DFT results

We ran SCAN on Ba3P2As4I4 [P3m1] and found that its average DOS within approximately ±0.4 eV of the Fermi level is 0.620 states/eV per atom.